Compound, Space group, Case, Method, Remark, Result
CH3CH2CH3 on the (111) surface of molybdenum, -, -, RPBE//rev-vdW-DF2, the same calculation in rev-vdW-DF2 missed its lab check, binding energy to the surface (negative if bound) 0.16 eV; formation energy w.r.t. CH4(g) + H2(g) 1.76 eV
monoclinic ZrHfO4, "Pc, No. 7", "Al replacing Hf complexed with F replacing O, polar orthorhombic phase, alternating Hf/Zr (001) layers, charge state 0, O site coordinated by 2 Hf (2.04–2.13 Å) and 1 Zr (2.17 Å)", DFT (r2SCAN), -, Bader charge of one O atom 2.9 Å from the defect center (higher value of the 2 types at that distance) -1.31 e; Bader atomic charge at a single Zr site (distance to defect centre: 3.2 Å) 2.67 e; Bader atomic charge at a single Hf site (distance to defect centre: 3.2 Å) 2.65 e; Bader atomic charge at a single O site (distance to defect centre: 3.2 Å) -1.31 e; Bader atomic charge at a single O site (distance to defect centre: 3.3 Å) -1.32 e; Bader atomic charge at a single O site (distance to defect centre: 3.4 Å) -1.34 e
vacancy of P beside a vacancy of P across the layer in free-standing monolayer phosphorene, -, -, r2SCAN+rVV10, such values missed their lab check, (0/1−) defect level above the top of the valence band 1.38 eV; (0/1−) defect level below the bottom of the conduction band -0.35 eV; position of the 0/-1 defect transition level relative to E_vac -3.82 eV
"organosilicate glass (SiCOH) in porous form (methyl:Si = 2:3, cell formula Si27C18O45H54)", -, "one Cl2 molecule, one amorphous cell, at the diffusion path's bottleneck, nearest atom 2.77 Å from its center in the gas-free matrix, minimum penetrant–matrix distance Cl–H 2.62 Å", transition-state theory on r2SCAN+rVV10, "not checked against measurements; the glass is a bond-switching model; for the intact gas, which may also react with the glass; a lower path may be missing; the top is approximate, as no saddle converged; uncertain by an order of magnitude or more; a real film may be far more permeable", common logarithm of that cell's permeation coefficient in mol/(m s Pa) for a dilute gas at 200 °C -12.2; common logarithm of that cell's permeation coefficient in mol/(m s Pa) for a dilute gas at 400 °C -12.8
"fluorinated α-Al2O3(0001), with 15.3 bridging F per nm²", -, "etch step *AlF3 + HCl(g) → *AlF3-Cl + H (on 1 O) (HCl splitting its H-Cl bond), 1.37 nm² surface cell", r2SCAN+rVV10, -, transition-state Bader charge of the reacting O atom -1.57 e; transition-state Bader charge of the reacting Al atom 2.62 e; transition-state Bader charge of the reacting Cl atom -0.61 e; transition-state Bader charge of the reacting H atom 0.49 e
amorphous In-Zn oxide (In:Zn = 5:1), -, "H atom (neighbours In at 1.92 Å (which has 5 O), In at 1.92 Å (5 O), In at 2.10 Å (5 O); nearest O at 2.35 and 2.43 Å) at interstitial H (charge -1; as H on metal; nearest metals In at 1.9 Å, In at 1.9 Å, In at 2.1 Å, In at 3.0 Å and In at 3.2 Å)", HSE06 on r2SCAN geometries, "such values missed their lab check, which had only other elements; a learned potential made the glass; usually not the lowest form at this charge", quadrupolar coupling C_Q(²H) -0.040 MHz; quadrupole asymmetry parameter η 0.41
wz-ZnO with a cation-site Mg concentration of 66.7%, -, "(0001) thin film under -1% biaxial strain, one quasirandom Mg32Zn16O48 supercell", DFT (LDA), the same calculation in r2SCAN+rVV10 missed its lab check, "ε∞,⊥ 3.41; out-of-plane optical dielectric constant (parallel to c) 3.50"
amorphous InGaZnO4 (cooled at 270 K/ps), -, "In atom (bonded to 5 O; 3.09 Å from the defect) at interstitial H (charge +1; as a hydroxyl; nearest metals In at 2.7 Å, Zn at 2.8 Å, In at 2.8 Å, In at 3.1 Å and In at 3.1 Å)", DFT (r2SCAN), "such values missed their lab check, which had only other elements; a learned potential made the glass; includes a lasting rearrangement of the glass", ¹¹⁵In nuclear quadrupole coupling constant (C_Q) 315 MHz; quadrupole asymmetry parameter η 0.15
amorphous SiO2 with 4.1 OH per nm², -, "reaction O-H* + SiHCl3 → O-SiCl3* + H2 (first ligand exchange), 1.45 nm² cell", transition-state theory on r2SCAN+rVV10, this method missed its lab check on barriers; one patch of a glass that a learned potential made, log10 of the rate constant (s⁻¹) for reaction from the adsorbed state at 300 °C 1.3; log10 of the rate constant (s⁻¹) for reaction from the adsorbed state at 400 °C 2.8
subsurface hydrogen occupying an interstitial position in Si-terminated Mo3Si(110), -, "energetically most favourable site up to 2.15 Å into the slab, at 1.5 H atoms per square nanometre", rev-vdW-DF2, -, maximum displacement of the host atoms 0.12 Å; elastic energy of the host crystal 0.22 eV
substitutional In at the Ni site 4.2 Å below the Al/Ni-terminated NiAl(110) surface, -, -, RPBE on rescaled rev-vdW-DF2 geometries, the same calculation in rev-vdW-DF2 missed its lab check on pure metals, "incorporation energy of In in place of Ni (In supplied by gaseous InH3 minus 3/2 H2, removed atom added to the ferromagnetic Ni crystal) 1.49 eV"
"Cl-covered m-HfO2(-111) (terminal: 2.3 nm⁻², bridging: 6.9 nm⁻²)", -, "(dimethylamino)trimethylsilane adsorbed, 1.31 nm² supercell", r2SCAN+rVV10, not checked against measurements; includes the strain of a crowded layer, "molecular E_ads, negative for exothermic adsorption -0.51 eV"
"O vacancy in a stack of amorphous Al2O3 sandwiched between Mo(110) electrodes, with an excess of 6.2 O per nm²", -, "site coordinated to 1 Al and 3 Mo, 1.2 Å from the electrode's surface plane at interface 1, 8.9×10¹³ cm⁻²", DFT (PBEsol), one site in one model; only its sign was checked against measurements, electron Schottky barrier shift (positive if the effective work function rises) -0.01 eV
SrTiO3 perovskite, -, "(111) film clamped to the lattice of SrRuO3, space group C2/c, pseudocubic axes a ≤ b ≤ c", DFT (LDA), not checked against measurements; functionals disagree on whether it's polar; its symmetry isn't settled; omits the quantum motion that keeps real SrTiO3 non-polar, ionic dipole moment per unit volume from formal charges 0.0 μC/cm2
nitrogen vacancy (V_N) in the vicinity of the Al2O3/GaN(0001) interface, -, "0.9 Å into the GaN from interface 2, the N face, (000-1), of GaN against Al2O3, total charge +2, reaction: H in the N vacancy → the vacancy + H on a nearby anion", hybrid DFT (HSE06), one path at one site in one model; the products have a lower arrangement; not checked against measurements, "reverse barrier 0.41 eV; reaction energy, ΔE 1.58 eV"
gas-phase reaction TiF4 + H2 → TiHF3 + HF, -, -, r2SCAN-D4//PBE0-D3(BJ), not checked against measurements, ΔH(298 K) of reaction 205.9 kJ mol⁻¹
Al(CH3CH(CH2)CH3)2(Me-amd) adsorbed on Al/Co-terminated CoAl(110), -, "Me-amd: N,N'-dimethylacetamidinate", rev-vdW-DF2, this method missed its lab check on binding energies; the program warned about an electronic state, adsorption free energy in the harmonic approximation at 200 °C and 10 Pa -0.43 eV; adsorption free energy in the harmonic approximation at 300 °C and 10 Pa -0.07 eV; adsorption free energy in the harmonic approximation at 400 °C and 10 Pa 0.29 eV
reaction Ir(MeCp)(chd)* → Ir(cyclo[CH2CHCHCHCHCH])(MeCp)* + H* on Ir(211), -, "chd: 1,3-cyclohexadiene", harmonic transition-state theory on optB88-vdW//rev-vdW-DF2, the same calculation in rev-vdW-DF2 missed its lab check on barriers; a pose with a barely broken bond is lower; DFT didn't follow the whole path, "log10 of the reverse rate coefficient in s⁻¹ per surface site at 300 °C, for unit coverages of the reacting species -7.4"
gas-phase dissociative electron attachment e⁻ + Al(vinyl)Cl → AlCl + C2H3⁻, -, -, PBE0-D3(BJ)//ωB97X-D3(BJ), not checked against measurements, thermochemical threshold at 0 K 1.36 eV
interstitial hydrogen in amorphous indium gallium zinc oxide (In:Ga:Zn = 1:4:1), -, mean across sites, r2SCAN + transition-state theory, a learned potential made the glass; not checked against measurements, "lg(k/s⁻¹) of the lowest-barrier H⁺ hop to a different O at 100 °C, charge state +1 5.1; lg(k/s⁻¹) of the lowest-barrier H⁺ hop to a different O at 250 °C, charge state +1 7.4; lg(k/s⁻¹) of the lowest-barrier H⁺ hop to a different O at 400 °C, charge state +1 8.6"
gas-phase dissociative electron attachment e⁻ + AlH2(SiMe3) → AlH(SiMe3) + H⁻, -, -, PBE0-D3(BJ)//ωB97X-D3(BJ), not checked against measurements, thermochemical threshold at 0 K 2.68 eV
O vacancy with added NH near the a-HfO2/a-In2O3 interface, -, "d_int = 2.4 Å (in a-In2O3, from interface #1)", HISS, one site in one model; the passivant doesn't stay bonded at the defect; includes a wider rearrangement of the stack; its depth differs with its charge; the same calculation in HSE06 missed its lab check, (+4/+3) charge transition level above the VBM of amorphous In2O3 1.82 eV
zinc-blende AlAs, -, "O replacing As complexed with interstitial H, ground-state configuration in each charge state", hybrid DFT (HSE06), not checked against measurements, "V_rel (q = 0) -22.0 Å^3; biaxial strain coefficient of the defect formation energy ((001) plane, tensile positive), lowest value over all orientations, charge state 0 69 meV/%; max. slope of formation energy vs. (001) biaxial tensile strain across orientational variants of the defect, charge 0 188 meV/%; minimum ∂E_form/∂ε over orientations, uniaxial tension along [110] with lateral relaxation, charge state 0 -26 meV/%; maximum ∂E_form/∂ε over orientations, uniaxial tension along [110] with lateral relaxation, charge state 0 109 meV/%"
amorphous In-Ga-Zn oxide (In:Ga:Zn = 3:1:2), -, "Zn atom (neighbours O at 1.86, 1.91 and 1.97 Å; nearest metal Zn at 2.72 Å; 2.33 Å from the defect) at an O vacancy (charge +2; the missing O was bonded to 1 In, 1 Ga and 2 Zn; nearest metals Zn at 2.0 Å, Zn at 2.3 Å, In at 2.6 Å, Ga at 2.6 Å and In at 3.3 Å)", HSE06 on r2SCAN geometries, such values missed their lab check; a learned potential made the glass, ⁶⁷Zn NMR quadrupolar coupling parameter C_Q 50.5 MHz; quadrupole asymmetry parameter η 0.59